compound	system	method	remark	result
clean Si(001)-2×1	reaction GeH3CH3(g) → GeH2CH3* + H* (dissociative adsorption) at neighbouring atoms of two dimers in one row (bare Si and bare Si), 2.36 nm² cell	transition-state theory on HSE06-D3(BJ)//r2SCAN+rVV10	r2SCAN+rVV10 missed its lab check on barriers	log10 of the rate of crossing the barrier in s⁻¹ (from the gas at 1 Torr, per free site, 400 °C) 3.7; log10 of the rate of crossing the barrier in s⁻¹ (from the gas at 1 Torr, per free site, 600 °C) 3.4; log10 of the rate of crossing the barrier in s⁻¹ (from the gas at 1 Torr, per free site, 800 °C) 3.2; log10 of the rate of crossing the barrier in s⁻¹ (from the gas at 1 Torr, per free site, 1000 °C) 3.2; log10 of the rate constant of crossing the barrier in s⁻¹ (from the adsorbed state, 400 °C) 9.0; log10 of the rate constant of crossing the barrier in s⁻¹ (from the adsorbed state, 600 °C) 9.8
iPrOH adsorbed on bare amorphous InGaZnO4	coverage 0.86 × 10¹⁴ cm⁻², molecular state	r2SCAN+rVV10	one small patch, and a learned potential made the glass	net Bader charge on the adsorbate 0.05 e; vacuum level shift on adsorption -0.84 eV
fourth transition state in the aqueous cleavage of the Si-N bond of Si(NH2)3-NHCH3 (a cluster model of SiCN) by H3PO4	3 further explicit waters, etchant at 1 mol/L, associative path; at this point: Si-N breaks	ωB97M-V/SMD//B3LYP-D4	-	Si-N Wiberg bond order (bond to the leaving group) 0.08; intrinsic atomic orbital charge on the central Si 1.76 e; intrinsic atomic orbital charge on the leaving N -0.68 e
amorphous Ga2O3	Ga atom (bonded to 5 O; 3.81 Å from the defect) at an O vacancy holding one H (charge -1; as H on metal; the missing O was bonded to 3 Ga; nearest metals Ga at 1.7 Å, Ga at 1.9 Å, Ga at 2.3 Å, Ga at 3.4 Å and Ga at 3.6 Å)	HSE06 on r2SCAN geometries	such values missed their lab check; a learned potential made the glass; metals trap two of the electrons, and in HSE06 such forms are almost never as stable as charge +1	quadrupole coupling C_Q of ⁷¹Ga 12.7 MHz
freestanding HfO2 membrane with (-111) faces and 6 cation layers, derived from the monoclinic P21/c polymorph	bare slab, 2 La_Hf + 1 V_O per 44 Å² cell, La in the 2nd cation layer	LDA on r2SCAN+rVV10 geometries	not checked against measurements	solution energy (taking up hexagonal La2O3 and giving off monoclinic HfO2) 0.625 eV per La; change on doping in the vacuum-level step (face near the dopants minus far face) -0.75 eV
reaction Ir(MeCp)(chd)* → Ir(cyclo[C(CH2)CHCHCHCH])(chd)* + H* on Ir(111) precovered with 7.4 O per nm²	1.61 nm² cell, chd: 1,3-cyclohexadiene	rev-vdW-DF2	the barrier may be too high, as the path starts above the reactants' lowest state	C-H distance in the transition state (breaking bond) 1.50 Å; magnitude of the transition state's imaginary frequency (rigid slab) 835 cm-1; net Bader charge on the adsorbate in the transition state 0.42 e; zero-point correction to the forward barrier -0.10 eV
NO* + * → N* + O* on Al/Ir-terminated IrAl(110), with * a surface site	-	rev-vdW-DF2	this method missed its lab check	activation barrier from the adsorbed reactant 0.47 eV
bcc Mo(110) / 29 O atoms per nm² / hcp Ru(0001) junction	from bottom to top, interface supercell of 14:15 surface cells, strain no more than 1.4%, close-packed rows 11° off those of the crystal before	LDA + Landauer transport	the same calculation in r2SCAN missed its lab check on sharp joins of pure metals; an idealized interface; its magnetic state is unsure; a lower structure may exist	specific resistance of one spin channel alone (spin up) 12.6 fΩ m²; specific resistance of one spin channel alone (spin down) 12.6 fΩ m²